Simulation summary

Formula; Symmetry; Case; Functional; Work function [eV]
ScFe₄Al (100) surface; F-43m, No. 216; outermost layer half a plane of Sc, subsurface 2 Fe; DFT-r2SCAN; 3.38
Heusler Co₂TiSn (110) surface; -; outermost layer Co₂TiSn, subsurface Co₂TiSn; DFT-r2SCAN; 4.49
EuPdH3; Pm-3m; (110) surface, ending in half a plane of H over EuPdH; DFT-r2SCAN; 3.36
CaCoNiSi₂ (103) surface; I-4m2, No. 119; outermost layer Co, subsurface Si; DFT-r2SCAN; 3.80